According to r²SCAN, Ag3F4 (P63/m, #176) has a mean Bader atomic volume of silver of 17.7 Å^3 and a mean Bader atomic volume of fluorine of 13.3 Å^3. At the r²SCAN level, ScBaB12 (Fm-3m, #225) shows a real permittivity ε′ at 633 nm of 10 and an imaginary part of the dielectric constant at a wavelength of 633 nm of 6.3. At the HSE06 level, SnCrAgCl6 (P312, #149) shows a maximum absolute site-projected moment within Cr spheres of 2.79 μB. According to r²SCAN, Zn2Ni4La (I4/mmm, #139) has a real permittivity ε′ at 633 nm of -7.4 and an imaginary part of the dielectric constant at a wavelength of 633 nm of 21. At the r²SCAN level, VMn3Na3Se8 (R-3m, #166) shows a calculated total gap width in the non-metallic spin channel of 1.34 eV. According to r²SCAN+rVV10, PuCe2Na3Te6 (C2/m, #12) has a hole mass along the b-axis of 28 m_0. At the r²SCAN level, Ba5Zn5Ga2 (C2/m) shows a plasma frequency of 1.98 eV, a square root of the mean-square Fermi velocity of 2.81 ×10⁵ m/s, an electrical resistivity times electron MFP of 37.9 ×10⁻¹⁶ Ω m², a minimum plasma energy ħω_p of 1.57 eV, a maximum Drude plasma frequency of 2.29 eV and a ρ × λ (best axis) of 27.8 ×10⁻¹⁶ Ω m². At the r²SCAN level, Sn2Co2VTa (Pm, #6) shows an average partial charge on tantalum by Bader partitioning of 1.20 e, an average partial charge on vanadium by Bader partitioning of 1.05 e, an average partial charge on cobalt by Bader partitioning of -1.07 e and an average partial charge on tin by Bader partitioning of -0.05 e. At the r²SCAN+rVV10 level, BiSnPt2Ba (P21/m, #11) shows a DOS at EF with SOC of 0.45 per eV per atom. At the r²SCAN level, InAlB2O6 (R-3, #148) shows a C15 of -14.9 GPa. At the r²SCAN+U level, NiVP2O8 (P21/m, #11) shows an electron effective mass along the b axis of 12 m_0. At the r²SCAN level, CrMn2GaC (P4/mmm) shows a Cr 3d partial density of states at the Fermi level per eV per Cr atom of 0.77, a Mn 3d partial density of states at the Fermi level per eV per Mn atom of 0.37, a Ga 4s partial density of states at the Fermi level per eV per Ga atom of 0.012, a Ga 4p partial density of states at the Fermi level per eV per Ga atom of 0.14 and a C 2p partial density of states at the Fermi level per eV per C atom of 0.085.